{"compound": "Ba₂Mn₃As₄", "space_group": "Imm2", "method": "r2SCAN meta-GGA", "net moment [μB per atom]": 0.00}